DFT results

AlN(0001) with 75% NH2 and 25% NH3 on the top-layer Al sites, surface N atom (bonded to 2 H and Al, and to Hf of the adsorbate; donating 2 H bonds to N; 0.1 Å below the adsorbate-free surface's top heavy atom; one of 3 alike) beside intact adsorbed HfCl4, surface coverage 1.00 nm⁻² | HSE06 ΔSCF on r2SCAN+rVV10 geometries (remark: its lab check passed, but had no case like this; the slab has an unscreened polarization field; the slab's own field lowers the top's lines by roughly 0.55 eV against the substrate's) | N 1s core-level binding energy (CLBE, from the surface's pre-adsorption vacuum level, aligned to one measured peak): 401.85 eV | N 1s BE shift from the substrate signal: 1.09 eV
a-Si3N4 with 4.3 NH2/nm² and 4.3 NH/nm², surface N atom (bonded to 2 Si; accepting an H bond from N; 1.8 Å below the adsorbate-free surface's top heavy atom) beside intact adsorbed BuNH2, surface coverage 0.86 nm⁻² | HSE06 ΔSCF on r2SCAN+rVV10 geometries (remark: its lab check passed, but had no case like this; one small patch, and a learned potential made the glass; the surface is metastable, as it has a lower form; a bond of the surface opens) | N 1s core-level binding energy (CLBE, from the surface's pre-adsorption vacuum level, aligned to one measured peak): 399.46 eV | N 1s BE shift from the substrate signal: -1.62 eV
bare RuAl(110), N atom (bonded to O and Co, and to 2 Ru and Al of the surface) of intact adsorbed Co(CO)3(NO), coverage 1.00 per nm² | r2SCAN ΔSCF on r2SCAN+rVV10 geometries (remark: its lab check passed, but had no case like this; at best metastable, as a reacted form is lower) | N 1s core-level binding energy relative to E_F (calibrated against one experimental peak): 399.47 eV
α-cristobalite SiO2(101) with 4.9 single silanols per nm², N atom (in C4H13MoN2; bonded to 2 C and Mo; N-C 1.45 to 1.46 Å, N-Mo 1.89 Å) of the adsorbed product of the step O-Mo(NMe2)3* → O-MoH(NMe2)2* + MeN=CH2 (earlier: Mo(NMe2)4 binds at O-H and loses NMe2 as HNMe2), coverage 0.61 per nm² | PBEsol ΔSCF on r2SCAN+rVV10 geometries (remark: its lab check passed, but had no case like this; not fully relaxed in its magnetic state; the product may have lower forms) | N 1s core-level binding energy (CLBE, from the surface's pre-adsorption vacuum level, aligned to one measured peak): 404.74 eV
(-111)-oriented monoclinic HfO2 after surface hydroxylation (2.3 × 10¹⁴ terminal and 2.3 × 10¹⁴ bridging OH groups/cm²), N atom (bonded to 3 H, and to Hf of the surface; donating an H bond to O) of intact adsorbed NH3, surface coverage 0.76 nm⁻² | r2SCAN ΔSCF on r2SCAN+rVV10 geometries (remark: its lab check passed, but had no case like this) | N 1s core-level binding energy (CLBE, from the surface's pre-adsorption vacuum level, aligned to one measured peak): 405.07 eV
TiN(001)/m-HfO2(010)/TiN(001) stack with 7.5 extra O atoms per nm², N atom (bonded to 5 Ti at 2.08 to 2.13 Å; 2.4 Å into the electrode from the electrode's outer plane) in a stack | r2SCAN ΔSCF (remark: atoms' shifts narrowly missed their lab check; one small model of the interface) | N 1s core-level binding energy referenced to E_F and calibrated against one experimental peak: 396.60 eV | N 1s core-level shift relative to the mean binding energy inside the electrode: -0.46 eV
pristine molybdenum (110) substrate, N atom (in C8H24N4Ta; bonded to 2 C and Ta) of the adsorbed product of the step Ta(NMe2)5 → Ta(NMe2)4* + NMe2*, surface coverage 0.89 nm⁻² | r2SCAN ΔSCF on r2SCAN+rVV10 geometries (remark: its lab check passed, but had no case like this; the product may have lower forms; the hole is probably overscreened in this small cell; a charge-transfer final state, so the main line may lie higher) | N 1s core-level binding energy relative to E_F (calibrated against one experimental peak): 398.62 eV
Ru(0001) surface with a monolayer of hydrogen adsorbed at fcc hollow sites, N atom (in C2H7N, which has no bond to the surface; bonded to H and 2 C) of reacted Sn(NMe2)4 (split into C6H18N3Sn (on Ru) and C2H7N (with H from the slab, with no bond to the surface)), surface coverage 0.99 nm⁻² | RPBE ΔSCF on r2SCAN+rVV10 geometries (remark: its lab check passed, but had no case like this; other products may be lower; a charge-transfer final state, so the main line may lie higher) | N 1s core-level binding energy relative to E_F (calibrated against one experimental peak): 398.77 eV